* reaction Ta(NH3)Cp(CO)* → Ta(NH3)(Cp)* + CO* on N-terminated ε-TaN(10-11): optB88-vdW//rev-vdW-DF2 (remark: the same calculation in rev-vdW-DF2 missed its lab check) E_a from the adsorbed reactant 0.72 eV
* reaction Al(N(CH3)2)Cl2* → Al(N(CH3)2)Cl* + Cl* on Al/Cu-terminated θ-CuAl2(101): RPBE//rev-vdW-DF2 E_a from the adsorbed reactant 0.43 eV, transition-state energy relative to the gas-phase reactant -0.52 eV
* dissociation of adsorbed HCHO into adsorbed CH2 and O on CO-precovered Mo(110) (12.5 CO per nm²), surface cell area 1.12 nm²: RPBE//rev-vdW-DF2 (remark: the reactant is unbound in this method, so this means little) E_a from the adsorbed reactant 1.00 eV
* loss of one H atom from adsorbed CHCHCH to the surface, forming CHCHC* and H*, on Al-terminated NiAl(100): r2SCAN+rVV10//rev-vdW-DF2 (remark: the same calculation in rev-vdW-DF2 missed its lab check) E_a from the adsorbed reactant 2.21 eV
* reaction Ir(EtCp)(chd)* → Ir(cyclo[CH2CHCHCHCHCH])(EtCp)* + H* on Ir(211) precovered with 7.7 CO per nm², 1.82 nm² cell, chd: 1,3-cyclohexadiene: RPBE//rev-vdW-DF2 (remark: an adsorbate's ring lies on the surface, and has nearly left its metal; the reactant is unbound in this method, so this means little) E_a from the adsorbed reactant 0.61 eV
* reaction HfH(NH2)CpCl2* → HfH(NH2)Cl2* + (Cp)* on Hf/N-terminated HfN(100): rev-vdW-DF2 (remark: this method missed its lab check) E_a from the adsorbed reactant 0.85 eV
* dissociation of adsorbed HCHO into adsorbed CH2 and O on CH3-precovered Ru(0001) (5.9 CH3 per nm²), surface cell area 1.02 nm²: optB88-vdW//rev-vdW-DF2 (remark: the same calculation in rev-vdW-DF2 missed its lab check on clean surfaces' barriers) E_a from the adsorbed reactant 0.75 eV, activation barrier for the back reaction starting from separately adsorbed products 1.61 eV, TS energy shift, covered minus clean surface, gas-referenced 0.05 eV
* the reaction Rh(CH2CHCH2)(CO)2* → Rh(CH2CHCH)(CO)2* + H* on Rh(211) precovered with 7.5 NH per nm², 1.07 nm² cell: rev-vdW-DF2 (remark: this method missed its lab check on clean surfaces' barriers; the layer rearranges into a higher form than its reference, and a lower one may exist) E_a from the adsorbed reactant 1.09 eV, transition-state energy relative to the gas-phase reactant -1.11 eV
* the reaction SiCl2N(CH3)2* → N(CH3)2* + SiCl2* on Si/Ti-terminated Ti5Si3(0001): r2SCAN+rVV10//rev-vdW-DF2 (remark: the same calculation in rev-vdW-DF2 missed its lab check; run without spin, with rev-vdW-DF2's change with spin added; the program warned about an electronic state) E_a from the adsorbed reactant 1.60 eV
* reaction Ru(acac)2(CO)2* → Ru(CH3C(O)CC(CH3)O)(acac)(CO)2* + H* on Al-terminated RuAl(100) precovered with 1.9 acac per nm², 1.61 nm² cell, acac: acetylacetonate: rev-vdW-DF2 (remark: this method missed its lab check on clean surfaces' barriers; an adsorbed state may be short-lived) E_a from the adsorbed reactant 0.64 eV
* Si3H8(ads) → SiH3SiH2SiH2(ads) + H(ads) on Si-terminated tetragonal MoSi2(112), (CH3)3CN-precovered at 2.4 nm⁻², surface cell area 1.65 nm²: rev-vdW-DF2 (remark: this method missed its lab check on clean surfaces' barriers) E_a from the adsorbed reactant 0.92 eV, activation barrier for the back reaction starting from separately adsorbed products 1.72 eV, transition-state energy relative to the gas-phase reactant 0.51 eV
* reaction CN* → C* + N* on Al/Co-terminated CoAl(110) precovered with 3.3 I per nm², surface cell area 0.91 nm²: r2SCAN+rVV10//rev-vdW-DF2 (remark: the same calculation in rev-vdW-DF2 missed its lab check on clean surfaces' barriers; the slab's lower magnetic state isn't used) E_a from the adsorbed reactant 2.49 eV, activation barrier for the back reaction starting from separately adsorbed products 2.31 eV, TS energy shift, covered minus clean surface, gas-referenced 0.18 eV
* elementary step SiH2I2* → SiHI2* + H* on RuSi(110) (CsCl structure, Ru/Si termination) precovered with 12.3 O nm⁻², surface cell area 0.97 nm²: r2SCAN+rVV10//rev-vdW-DF2 (remark: the same calculation in rev-vdW-DF2 missed its lab check on clean surfaces' barriers; the surface itself rearranges; the layer rearranges into a lower form than its reference; it may split as it lands; the layer has a lower arrangement that the search missed; counts from the reactant's rearranged layer; the search may have missed a lower arrangement of the layer; may include a further rebuilding of the surface) E_a from the adsorbed reactant 1.05 eV
* the reaction Ni(cyclo[C(CHCH3)CHCHCHCH])* → Ni* + cyclo[C(CHCH3)CHCHCHCH]* on Ni/Si-terminated NiSi(010) (axes b < a < c): rev-vdW-DF2 (remark: this method missed its lab check; a bond is so stretched that an adsorbate may be little more than its pieces; the barrier may be far too high, as the path may not begin at the reactant's lowest pose; the path may not begin at the reactant's pose) E_a from the adsorbed reactant 0.92 eV
* H loss from Si3H8* to form SiH3SiHSiH3* and H* on the Si-terminated (111) facet of C54-type TiSi2 already bearing 15.4 F adatoms per nm², surface cell area 1.36 nm²: rev-vdW-DF2 (remark: this method missed its lab check on clean surfaces' barriers; the surface itself rearranges; the layer rearranges into a lower form than its reference; an adsorbed state may be short-lived; it may split as it lands; the layer has a lower arrangement that the search missed; counts from the reactant's rearranged layer; the top may be too high, as its layer is in a higher form than the reactant's; may include a further rebuilding of the surface) E_a from the adsorbed reactant 2.43 eV
* the reaction cyclo[C(CH3)CH2CH2CHCH]* → MeCpH* + H* on Si-terminated HfSi(210) (axes b < c < a), MeCpH: 1-methylcyclopentadiene: RPBE//rev-vdW-DF2 E_a from the adsorbed reactant 0.69 eV
* reaction Al(CH3CH(CH2)CH3)Cl* → Al(CH3CH(CH2)CH3)* + Cl* on Al/Cu-terminated η2-CuAl(001) (axes b < c < a): RPBE//rev-vdW-DF2 E_a from the adsorbed reactant 0.35 eV